Calculated properties

compound & space group & system & theory & remark & result \\
\hline
GaB2NAs2 & #156 & - & PBEsol & without LO-TO splitting & highest optical phonon frequency at Γ 909 cm-1 \\
Mg2Cd3S4Se & #44 & -0.75% biaxial strain in the (001) plane & HSE06 & - & calculated energy gap 2.64 eV \\
Ta2WNbC2 & #6 & - & r2SCAN & - & density of states N(E) averaged over approximately E_F ± 0.2 eV 0.359 states/eV per atom; polarization-averaged intraband plasma energy 4.804 eV; direction-averaged resistivity scaling figure of merit (ρ_0λ) 12.94 10⁻¹⁶ Ω m² \\
Mn3CdN & #221 & - & LDA & not the ground state; without LO-TO splitting & highest optical phonon frequency at Γ 591 cm-1 \\